Calculated properties

r2SCAN run on Sc₁₁Rh₄In₉ (space group Cmmm) finished: mean atomic volume = 21 Å³/atom
r2SCAN run on RuIrGaAl (space group F4̄3m) finished: 4d orbital population per Ru atom (occupied states) = 7.6, centre of gravity of the occupied Ru 4d states with respect to the Fermi energy = -2.13 eV, 5d orbital population per Ir atom (occupied states) = 8.1, centre of gravity of the occupied Ir 5d states with respect to the Fermi energy = -3.00 eV, 4s orbital population per Ga atom (occupied states) = 0.9, centre of gravity of the occupied Ga 4s states with respect to the Fermi energy = -7.96 eV
r2SCAN run on La₆Zn₅Ga (space group Cmmm) finished: L* value = 83, redness (a*) = -4, CIELAB yellow-blue coordinate b* = 0.00, CIELAB chroma = 4
HSE06 run on CaY2Ge4O12 (space group Cmme) finished: calculated smallest valence-to-conduction band separation at the same k-point = 5.23 eV, bandgap calculated with spin–orbit coupling (SOC) = 5.24 eV